Within EAM (force field), intermetallic Co4Ni3Ag in P2/m, no. 10 is found to have a lowest optical-branch frequency at the BZ center (negative for an imaginary mode) of 65.98 cm^-1. zinc lanthanum sulfide (ZnLa5S8) in I-4, no. 82 was studied in PBEsol, where its lowest optical-branch frequency at the BZ center (negative for an imaginary mode) equals -39.81 cm^-1. calcium chromium manganese phosphide (CaCrMnP2) in I-4m2, no. 119 was studied in PET-OMat-S (machine-learned potential), where its lowest optical-branch frequency at the BZ center (negative for an imaginary mode) equals 173.4 cm^-1. Within PBEsol, Ti5MnRh4 in P4/mmm is found to have a lowest optical-branch frequency at the BZ center (negative for an imaginary mode) of 45.94 cm^-1. GdLa2O4Cl in P4/mmm, no. 123 was studied in PBEsol, where its lowest optical-branch frequency at the BZ center (negative for an imaginary mode) equals 19.73 cm^-1. Within PBEsol, intermetallic Ru3Ni in P4/mmm, no. 123 is found to have a lowest optical-branch frequency at the BZ center (negative for an imaginary mode) of 144.7 cm^-1. Cs4Ag4Tl4BiSb3 in R3m was studied in PET-OMat-S (machine-learned potential), where its lowest optical-branch frequency at the BZ center (negative for an imaginary mode) equals 25.64 cm^-1. Within EAM (force field), intermetallic TaW6Cu in P4/mmm, no. 123 is found to have a lowest optical-branch frequency at the BZ center (negative for an imaginary mode) of 113.9 cm^-1. Within PET-OMat-S (machine-learned potential), FeCo2Pd in P3m1 is found to have a lowest optical-branch frequency at the BZ center (negative for an imaginary mode) of 61.53 cm^-1. Within PBEsol, Mg3Zn3Se5Te in P3m1 is found to have a lowest optical-branch frequency at the BZ center (negative for an imaginary mode) of 19.40 cm^-1. ordered TiNBr0.5I0.5 in Pmm2, no. 25 was studied in PET-OMAD-S+D3(BJ) (machine-learned potential), where its lowest optical-branch frequency at the BZ center (negative for an imaginary mode) equals 66.89 cm^-1. LaCoZn6 in P4/mmm was studied in HSE06 (remark: not the ground state), where its lowest optical-branch frequency at the BZ center (negative for an imaginary mode) equals 32.99 cm^-1. Within PET-MAD-S 1.6 (machine-learned potential), NbW4Si3C8 in P3m1, no. 156 is found to have a lowest optical-branch frequency at the BZ center (negative for an imaginary mode) of 35.02 cm^-1. yttrium iridium sulfide (Y4IrS3) in Cmmm, no. 65 was studied in SevenNet-0 (machine-learned potential), where its lowest optical-branch frequency at the BZ center (negative for an imaginary mode) equals 72.57 cm^-1. scandium titanium indium oxide (Sc2TiInO6) in R3, no. 146 was studied in MACE-MPA-0 (machine-learned potential), where its lowest optical-branch frequency at the BZ center (negative for an imaginary mode) equals 141.8 cm^-1. Within HSE06, intermetallic YHg2Al2 in I4/mmm, no. 139 is found to have a lowest optical-branch frequency at the BZ center (negative for an imaginary mode) of 40.87 cm^-1.